Q: What does r2SCAN+rVV10 give for the band of the scissor of CH2 bonded to two C (mixed with the antisymmetric deformation of CH3 bonded to O; antisymmetric deformation of CH3 bonded to C; 2 modes per cell) at the reacting site after the step O-H* + Si(nPr)(OMe)3 → O-Si(nPr)(OMe)2* + MeOH on α-cristobalite SiO₂(101) surface with 4.9 single silanol groups per nm² (1.6 nm² cell) (remark: not checked against measurements; the product may have lower forms)?
A: The infrared intensity (per cell, field normal to the surface) is 2.2 km/mol.

Task: estimate the LAK on r2SCAN geometries result for a Ga atom (bonded to 4 O; 3.24 Å from the defect) at an O vacancy holding one H (charge -1; as H on metal; the missing O was bonded to 2 In, 1 Ga and 1 Zn; nearest metals In at 1.6 Å, In at 2.0 Å, Zn at 2.2 Å, Ga at 3.3 Å and Ga at 3.4 Å) in amorphous InGaZnO₄ (remark: such values missed their lab check; a learned potential made the glass; metals trap two of the electrons, and in HSE06 such forms are almost never as stable as charge +1).
Answer: quadrupole coupling C_Q of ⁷¹Ga 25.2 MHz

Task: estimate the rev-vdW-DF2//r2SCAN+rVV10 result for the reaction O(surface) + Cl2(g) → 2 Cl(surface) + 1/2 O2(g) on initially clean monoclinic HfO₂(1̄11) with 1.5 × 10¹⁴ O atoms per cm² replaced, each by 2 Cl atoms (1.31 nm² cell) (remark: not checked against measurements).
Answer: mean reaction energy (from zero up to this coverage) -1.30 eV

Task: estimate the r2SCAN+rVV10 result for the reaction B-O + H2O → B-OH + H-O of one molecule with one B-O bond in borosilicate glass with four B to 15 Si (modelled as Si30B8O72) (at one 1.36 Å bond picked for a low transition state, with the attacked B bonded to 3 O, and the leaving O to 1 B and 1 Si at an angle of 141° to the bond, with the molecule beside it, before it reacts) (remark: the glass is a bond-switching model).
Answer: distance from the attacked B to the leaving O 1.42 Å, distance from the attacked B to the molecule's O 1.71 Å, distance from the molecule's O to the transferred H 0.98 Å and distance from the leaving O to the transferred H 2.60 Å

Q: What does PBEsol on r2SCAN+rVV10 geometries give for Ta impurity replacing Hf at the 180° DW on (100) in the polar o-phase (Pca2_1) of Hf₀.₅Zr₀.₅O₂ (with the tetragonal pattern reversed and the polar layers in register, cations ordered in planes that alternate along c, charge +1, defect at (0, 0, 0) of the non-polar parent's cell, one defect per 51 Å² of wall, wall moving with oxygen crossing the cation plane) (remark: not checked against measurements)?
A: The barrier for the same area of wall without the defect is 0.116 eV.

Task: estimate the r2SCAN-D4//ωB97X-D3(BJ) result for the gas-phase dissociative electron attachment e⁻ + SiEtCl3 → SiCl3⁻ + C2H5 (remark: not checked against measurements).
Answer: thermochemical threshold energy at 0 K 0.81 eV

Task: estimate the scalar-relativistic MP2 result for the isolated neutral As–Hg diatomic system (lowest electronic state found, relative to the separate atoms) (remark: not checked against measurements).
Answer: interaction energy (0.5 Å apart) 3158.3 eV, interaction energy (0.6 Å apart) 1665.8 eV, interaction energy (0.7 Å apart) 949.8 eV, interaction energy (0.8 Å apart) 574.4 eV, interaction energy (0.9 Å apart) 356.4 eV and interaction energy (1 Å apart) 223.2 eV

Q: What does DD-RSH-CAM give for silicon on the oxygen site (Si_O) in hexagonal La₂O₃ (on the 2d site with 4 La + 3 O neighbours at a mean 2.60 Å)?
A: The highest stable charge is 6 e and the lowest stable charge is -2 e.